DFT results

LuYCr2O8 (F222) by r2SCAN+U → magnetisation 0.15 T
monoclinic Ca8In2Bi (C2/m) by r²SCAN → magnetisation 0.039 T, spin polarisation at Fermi level 25 %
monoclinic V3FeIr6 (P21/m) by r²SCAN → magnetisation 0.086 T, spin polarisation at Fermi level -14 %
monoclinic V2Pd8Pt (C2/m) by r²SCAN → magnetisation 0.23 T, spin polarisation at Fermi level 35 %
monoclinic K5PuO6 (C2/m) by r2SCAN+U → magnetisation 0.055 T
Y2FeRuSi2 (P-4m2) by r²SCAN → magnetisation 0.032 T, spin polarisation at Fermi level 10 %
monoclinic Cs3Sr2UO6 (C2/m) by r2SCAN+U → magnetisation 0.048 T
orthorhombic Sc2SnO (Pnma) by r²SCAN → magnetisation 0.081 T, spin polarisation at Fermi level 8 %
monoclinic Sr2CoScO6 (C2/m) by r2SCAN+U → magnetisation 0.20 T, spin polarisation at Fermi level -99 %
monoclinic Co4RhPt3 (C2/m) by r²SCAN → magnetisation 1.07 T, spin polarisation at Fermi level -47 %
Ni2Ir (C2/m) by r²SCAN → magnetisation 0.74 T, spin polarisation at Fermi level -29 %
cubic Ti2CoIr (Fm-3m) by r²SCAN → magnetisation 0.35 T, spin polarisation at Fermi level 66 %